{"compound": "(LuxSc1−x)2Si2O7 (x = 0.9)", "space_group": "C2/m", "system": "randomly mixed alloy", "method": "r2SCAN", "average nearest-neighbor distance d(Lu–O) [Å]": 2.22, "average nearest-neighbor distance d(Sc–O) [Å]": 2.14}
{"compound": "PbxGe1−xTe (x = 0.886)", "space_group": "Fm-3m", "system": "randomly mixed alloy", "method": "r2SCAN+rVV10", "average nearest-neighbor distance d(Pb–Te) [Å]": 3.25, "average nearest-neighbor distance d(Ge–Te) [Å]": 3.12}
{"compound": "GdVxFe1−xO3 (x = 0.25)", "space_group": "Pnma", "system": "randomly mixed alloy", "method": "r2SCAN+U", "average nearest-neighbor distance d(V–O) [Å]": 2.01, "average nearest-neighbor distance d(Fe–O) [Å]": 2.02}
{"compound": "Y0.375Gd0.625TiO3", "space_group": "Pnma", "system": "random alloy", "method": "r2SCAN+U", "average nearest-neighbor distance d(Y–O) [Å]": 2.44, "average nearest-neighbor distance d(Gd–O) [Å]": 2.47}
{"compound": "Ba0.75Sr2.25GeO", "space_group": "Pnma", "system": "randomly mixed alloy", "method": "r2SCAN+rVV10", "average nearest-neighbor distance d(Ba–O) [Å]": 2.68, "average nearest-neighbor distance d(Sr–O) [Å]": 2.56}
{"compound": "LaCuxPt1−xGe2 (x = 0.75)", "space_group": "Cmcm", "system": "randomly mixed alloy", "method": "r2SCAN", "average nearest-neighbor distance d(Cu–Ge) [Å]": 2.47, "average nearest-neighbor distance d(Pt–Ge) [Å]": 2.51}
{"compound": "BaxSr1−xCu2O2 (x = 0.375)", "space_group": "I4_1/amd", "system": "randomly mixed alloy", "method": "r2SCAN", "average nearest-neighbor distance d(Ba–O) [Å]": 2.79, "average nearest-neighbor distance d(Sr–O) [Å]": 2.64}
{"compound": "ZrSe2.25S0.75", "space_group": "P2_1/m", "system": "randomly mixed alloy", "method": "r2SCAN+rVV10", "average nearest-neighbor distance d(Zr–Se) [Å]": 2.79, "average nearest-neighbor distance d(Zr–S) [Å]": 2.72, "average NN distance d(Se–Se) [Å]": 2.35, "average nearest-neighbor distance d(Se–S) [Å]": 2.22, "average NN distance d(S–S) [Å]": 2.08}
{"compound": "MnxSc1−xNi (x = 0.733)", "space_group": "Pm-3m", "system": "randomly mixed alloy", "method": "r2SCAN", "average nearest-neighbor distance d(Mn–Ni) [Å]": 2.57, "average nearest-neighbor distance d(Sc–Ni) [Å]": 2.63}
{"compound": "MgxZn1−xWO4 (x = 0.65)", "space_group": "P2/c", "system": "randomly mixed alloy", "method": "r2SCAN", "average nearest-neighbor distance d(Mg–O) [Å]": 2.09, "average nearest-neighbor distance d(Zn–O) [Å]": 2.11}
{"compound": "Hf0.629Zr0.371S2", "space_group": "P-3m1", "system": "random alloy", "method": "r2SCAN+rVV10", "average nearest-neighbor distance d(Hf–S) [Å]": 2.54, "average nearest-neighbor distance d(Zr–S) [Å]": 2.56}
{"compound": "Pd2Si0.762As0.238", "space_group": "P-62m", "system": "randomly mixed alloy", "method": "r2SCAN", "average nearest-neighbor distance d(Pd–Si) [Å]": 2.55, "average nearest-neighbor distance d(Pd–As) [Å]": 2.61}
{"compound": "HfxSn1−xO2 (x = 0.625)", "space_group": "Pbcn", "system": "randomly mixed alloy", "method": "r2SCAN", "average nearest-neighbor distance d(Hf–O) [Å]": 2.09, "average nearest-neighbor distance d(Sn–O) [Å]": 2.08}
{"compound": "Si1−xGex (x = 0.109)", "space_group": "Fd-3m", "system": "randomly mixed alloy", "method": "r2SCAN", "average NN distance d(Si–Si) [Å]": 2.36, "average nearest-neighbor distance d(Si–Ge) [Å]": 2.39, "average NN distance d(Ge–Ge) [Å]": 2.43}
{"compound": "Cr2.25Nb0.75B4", "space_group": "Immm", "system": "random alloy", "method": "r2SCAN", "average nearest-neighbor distance d(Cr–B) [Å]": 2.29, "average nearest-neighbor distance d(Nb–B) [Å]": 2.35}
{"compound": "CaVxZr1−xO3 (x = 0.875)", "space_group": "Pnma", "system": "randomly mixed alloy", "method": "r2SCAN+U", "average nearest-neighbor distance d(V–O) [Å]": 1.94, "average nearest-neighbor distance d(Zr–O) [Å]": 2.06}
{"compound": "In3Te3Se", "space_group": "R-3m", "system": "randomly mixed alloy", "method": "r2SCAN+rVV10", "average nearest-neighbor distance d(In–Te) [Å]": 3.02, "average nearest-neighbor distance d(In–Se) [Å]": 2.91}
{"compound": "CdSnxGe1−xAs2 (x = 0.25)", "space_group": "I-42d", "system": "randomly mixed alloy", "method": "r2SCAN+rVV10", "average nearest-neighbor distance d(Sn–As) [Å]": 2.60, "average nearest-neighbor distance d(Ge–As) [Å]": 2.44}
{"compound": "Nb5Se3Te", "space_group": "I4/m", "system": "randomly mixed alloy", "method": "r2SCAN", "average nearest-neighbor distance d(Nb–Se) [Å]": 2.70, "average nearest-neighbor distance d(Nb–Te) [Å]": 2.85}
{"compound": "FeCrO3", "space_group": "R-3c", "system": "randomly mixed alloy", "method": "r2SCAN+U", "average nearest-neighbor distance d(Fe–O) [Å]": 2.03, "average nearest-neighbor distance d(Cr–O) [Å]": 2.00}
{"compound": "Ni1−xIrx (x = 0.508)", "space_group": "Fm-3m", "system": "randomly mixed alloy", "method": "r2SCAN", "average NN distance d(Ni–Ni) [Å]": 2.59, "average nearest-neighbor distance d(Ni–Ir) [Å]": 2.61, "average NN distance d(Ir–Ir) [Å]": 2.64}
{"compound": "RuxRh1−xAl (x = 0.733)", "space_group": "Pm-3m", "system": "randomly mixed alloy", "method": "r2SCAN", "average nearest-neighbor distance d(Ru–Al) [Å]": 2.58, "average nearest-neighbor distance d(Rh–Al) [Å]": 2.59}
{"compound": "CdS0.625Te0.375", "space_group": "P63mc", "system": "random alloy", "method": "r2SCAN+rVV10", "average nearest-neighbor distance d(Cd–S) [Å]": 2.56, "average nearest-neighbor distance d(Cd–Te) [Å]": 2.79}
{"compound": "Cu3As0.375Sb0.625Se4", "space_group": "I-42m", "system": "randomly mixed alloy", "method": "r2SCAN", "average nearest-neighbor distance d(As–Se) [Å]": 2.48, "average nearest-neighbor distance d(Sb–Se) [Å]": 2.60}
{"compound": "SnxNb1−xSe2 (x = 0.762)", "space_group": "P-3m1", "system": "randomly mixed alloy", "method": "r2SCAN+rVV10", "average nearest-neighbor distance d(Sn–Se) [Å]": 2.73, "average nearest-neighbor distance d(Nb–Se) [Å]": 2.63}
{"compound": "Cu2.667Ag0.333AsS4", "space_group": "Pmn21", "system": "random alloy", "method": "r2SCAN", "average nearest-neighbor distance d(Cu–S) [Å]": 2.29, "average nearest-neighbor distance d(Ag–S) [Å]": 2.49}
{"compound": "SnxHf1−xSe2 (x = 0.481)", "space_group": "P-3m1", "system": "randomly mixed alloy", "method": "r2SCAN+rVV10", "average nearest-neighbor distance d(Sn–Se) [Å]": 2.71, "average nearest-neighbor distance d(Hf–Se) [Å]": 2.68}
{"compound": "LuNixRh1−xO3 (x = 0.25)", "space_group": "P2_1/c", "system": "randomly mixed alloy", "method": "r2SCAN+U", "average nearest-neighbor distance d(Ni–O) [Å]": 2.05, "average nearest-neighbor distance d(Rh–O) [Å]": 2.03}
{"compound": "SrCaCuO3", "space_group": "Immm", "system": "randomly mixed alloy", "method": "r2SCAN", "average nearest-neighbor distance d(Sr–O) [Å]": 2.56, "average nearest-neighbor distance d(Ca–O) [Å]": 2.49}
{"compound": "ZnTe1−xSx (x = 0.111)", "space_group": "F-43m", "system": "randomly mixed alloy", "method": "r2SCAN+rVV10", "average nearest-neighbor distance d(Zn–Te) [Å]": 2.63, "average nearest-neighbor distance d(Zn–S) [Å]": 2.39}
{"compound": "IrSbS1−xTex (x = 0.5)", "space_group": "P2_13", "system": "randomly mixed alloy", "method": "r2SCAN", "average nearest-neighbor distance d(Ir–S) [Å]": 2.55, "average nearest-neighbor distance d(Ir–Te) [Å]": 2.63, "average nearest-neighbor distance d(Sb–S) [Å]": 2.56, "average nearest-neighbor distance d(Sb–Te) [Å]": 2.77}
{"compound": "LaV0.75Pd0.25O3", "space_group": "P21/c", "system": "random alloy", "method": "r2SCAN+U", "average nearest-neighbor distance d(V–O) [Å]": 2.00, "average nearest-neighbor distance d(Pd–O) [Å]": 2.19}